Computed values

With WC, we obtain for Mg2HgSeTe2 in I-4m2 an enthalpy of formation of -0.7 eV per atom.

Calculations on cubic F2Sr in Fm-3m with PBE+D2 yield an enthalpy of formation of -4.1 eV per atom. In experiments on it, the formation enthalpy is -1215 kJ/mol (298 K).

With DFT (PBEsol), we obtain for CsKCdSe2 in P-4m2 an enthalpy of formation of -0.6 eV per atom.

Calculations on C6HfSi3V2 in P31m with MACE-MPA-0 (machine-learned potential) yield an enthalpy of formation of -0.1 eV per atom.

Calculations on Co2K4NiO6 in C2/m with PBE+U yield an enthalpy of formation of -1.5 eV per atom.

Calculations on Au4AsF in P-43m with DFT (PBEsol) (remark: doubtful) yield an enthalpy of formation of 0.2 eV per atom.

Calculations on NbS2Se2Sn in P-6m2 with PET-OMat-S (machine-learned potential) (remark: doubtful: it includes the strain energy of another functional's geometry) yield an enthalpy of formation of -0.4 eV per atom.

With DFT (PBEsol), we obtain for Mg4N4Os in P-43m an enthalpy of formation of 0.1 eV per atom.

Calculations on Sn2SSe in Pmc21 with DFT (LDA) (remark: doubtful: it includes the strain energy of another functional's geometry) yield an enthalpy of formation of -0.5 eV per atom.

With RPBE, we obtain for ClCu2I in R-3m an enthalpy of formation of 0.0 eV per atom.

Calculations on Ge2S2SeTe in P3m1 with PET-OMat-S (machine-learned potential) (remark: doubtful: it includes the strain energy of another functional's geometry) yield an enthalpy of formation of -0.1 eV per atom.

Calculations on L12 Au3Cu with RPBE yield an enthalpy of formation of 0.0 eV per atom. When Au3Cu (phase not stated) is measured, the formation enthalpy is -16.1 kJ/mol, or -0.0417 eV/atom (298 K).

Calculations on CdS5Zn4 in I-4m2 with DFT (LDA) yield an enthalpy of formation of -0.8 eV per atom.

With MACE-MPA-0+D3(BJ) (machine-learned potential), we obtain for MgZnO2 in P-4m2 an enthalpy of formation of -2.2 eV per atom.

With SevenNet-0 (machine-learned potential), we obtain for Nb2O5 in P2/m an enthalpy of formation of -2.6 eV per atom. When it is measured, the formation enthalpy is -1899.5 kJ/mol (α, 298 K).

Calculations on Ge3HfSrZn6 in P-6 with DFT (PBE) (remark: doubtful: it includes the strain energy of another functional's geometry) yield an enthalpy of formation of -0.2 eV per atom.